Calculations on an O atom (bonded to 1 In and 2 Ga; 3.00 Å from the defect) at an O vacancy (charge 0; the missing O was bonded to 2 Ga and 1 Zn; nearest metals Ga at 1.6 Å, Ga at 1.7 Å, Zn at 2.6 Å, Ga at 3.3 Å and Zn at 3.5 Å) in low-density amorphous InGaZnO<sub>4</sub> (5.24 g/cm³) with LAK on r2SCAN geometries (remark: such values missed their lab check; a learned potential made the glass) yield a C_Q(¹⁷O) of 5.06 MHz.